Computed values

compound & case & theory & remark & result \\
\hline
clean Cu(111) surface & surface Cu atom (bonded to H and 9 Cu, and to Si of the adsorbate; 0.1 Å above the adsorbate-free surface's top heavy atom) beside the adsorbed product of the step SiH2Cl2 → SiH2Cl* + Cl*, adsorbed at an areal density of 1.14/nm² & r²SCAN ΔSCF on r²SCAN+rVV10 geometries & its lab check passed, but had no case like this; the product may have lower forms & core-level Cu 2p3/2 binding energy (from the Fermi level, calibrated to one measured line) 933.06 eV; core-level Cu 2p3/2 binding-energy shift (relative to the substrate's own line) 0.25 eV; initial-state part of the Cu 2p3/2 shift (relative to the substrate's own line) 0.31 eV; final-state (screening) part of the Cu 2p3/2 shift (relative to the substrate's own line) -0.06 eV \\
a-In-Ga-O (cation ratio In:Ga = 3:1) & In atom (with a share of the trapped electrons; neighbours O at 2.11, 2.12, 2.17 and 2.19 Å; nearest metal Ga at 2.91 Å; 2.16 Å from the defect) at an O vacancy (charge 0; the missing O was bonded to 2 In and 1 Ga; nearest metals Ga at 1.6 Å, In at 2.2 Å, In at 2.6 Å, Ga at 3.0 Å and In at 3.6 Å) & r²SCAN & not checked against measurements; a learned potential made the glass; with the core hole its sign may differ & initial-state In 1s binding-energy shift (relative to its element's mean in the defect-free film) 0.11 eV; initial-state In 1s binding-energy shift (relative to the same atom without the defect) -0.02 eV \\
bare Ru(0001) & tricarbonyl(trimethylenemethane)ruthenium adsorbed on a full inhibitor layer of 1-hexyne (bound by BuCCH → C6H9* + ½ H2; 6.3 per nm²), 1.57 nm² cell, gas at 10 Pa & transition-state theory on r²SCAN+rVV10 & not checked against measurements; with estimated vibrations & log10 of the equilibrium fractional coverage by the intact molecule, ignoring reactions (250 °C) -10.8 \\
isolated H⁰–Mn⁰ atom pair & lowest state found, V(r)/(Z_1Z_2e²/4πε_0r) & scalar-relativistic r²SCAN & not checked against measurements & screening function (0.25 Å apart) 0.273; screening function (0.3 Å apart) 0.218; screening function (0.35 Å apart) 0.173; screening function (0.4 Å apart) 0.138; screening function (0.45 Å apart) 0.111; screening function (0.5 Å apart) 0.0892 \\